Simulation summary

When PdCoSi2 [Pmmn] is calculated with optB88-vdW, the volume is 13.3 Å³/atom. When ScInGaN₃ [Imm2, no. 44] is calculated with PET-MAD-S 1.6+D3(BJ) (machine-learned potential), the volume is 11.0 Å³/atom. We ran LAK on Fe2CuPtNi4 [P2/m] (1 + 1 superlattice) and found that its density of states within about 0.4 eV of the Fermi level is 0.730 states/eV per atom, its spin polarisation near the Fermi level is -65.02 % and its largest spin moment on one atom is 3.199 μB. We ran SCAN on V₂GaN MAX phase and found that its density of states within about 0.4 eV of the Fermi level is 0.714 states/eV per atom.